crystal, space group, case, theory, density of electronic states g(E) within roughly 0.4 eV on either side of the Fermi level [states/eV per atom]
orthorhombic Ni₂Ru₂Mo, "Fmm2, no. 42", -, MS2, 1.185
hexagonal ZnCaSi, "P6₃/mmc, no. 194", "Sn_Si center, 12.5% Sn", DFT-r2SCAN, 0.253
tetragonal Pt₃ZrMg₂, "P4/mmm, no. 123", "Zr_Pt⁰ center (next to 8 Mg and 4 Pt), 24-atom cell", DFT-r2SCAN, 0.548
tetragonal Bi₄BaO₆Br₂, "I4/mmm, no. 139", "Vac_O⁰ center (next to 4 Bi), 26-atom cell", r²SCAN+D3(BJ), 0.183